| formula | symmetry | theory | result |
|---|---|---|---|
| rhombohedral titanium zirconium tin selenide (TiZrSnSe$_{6}$) | R3 | BEEF-vdW | E$_{f}$ -0.86 eV per atom |
| tetragonal ordered ZrCuGe$_{0.5}$Si$_{0.5}$Sb | P$\bar{4}$m2 | HSE06 | computed E$_{g}$ 0.00 eV |
| orthorhombic Ge$_{2}$Si | Imma | HSE06 | computed E$_{g}$ 0.98 eV |
| tetragonal francium sodium mercury sulfide (FrNaHgS$_{2}$) | I$\bar{4}$m2 | PBEsol | average volume per atom 27.6 Å³ per atom |
| trigonal TeS$_{2}$ | P$\bar{3}$m1 | GW (G0W0@HSE06) | computed E$_{g}$ 0.66 eV |
| MoRh | P4/mmm | r²SCAN | ρ 11.39 g/cm^3; ⟨d$_{NN}$⟩ 2.727 Å; unit-cell edge length a 2.727 Å; c lattice constant 3.896 Å; mean bond length between the Rh site and its 12 nearest neighbours 2.737 Å |
| cubic intermetallic RuPt$_{3}$ | Pm$\bar{3}$m | PBEsol+SOC | average DOS within approximately ±0.2 eV of the Fermi level 1.521 states/eV per atom; avg. Fermi velocity v$_{F}$ 2.977 10⁵ m/s |
| hexagonal ordered SrAuP$_{0.5}$As$_{0.5}$ | P$\bar{6}$m2 | PBEsol | average volume per atom 23.3 Å³ per atom |